DFT results

With r2SCAN on r2SCAN+rVV10 geometries, we obtain for a surface Zr atom (bonded to 6 O, and to F of the adsorbate; 1.1 Å below the adsorbate-free surface's top heavy atom; one of 3 alike) beside intact adsorbed WF6 on bare monoclinic-phase ZrO2 (-111) substrate (adsorbed at an areal density of 0.75/nm²) (remark: at best metastable, as a reacted form is lower) a Bader charge of Zr (ground state) of 2.65 e, a Bader charge of Zr (with the core hole, counting its charge) of 2.72 e and a range of the initial-state Zr 3d5/2 shifts over the like atoms (highest less lowest) of 0.42 eV.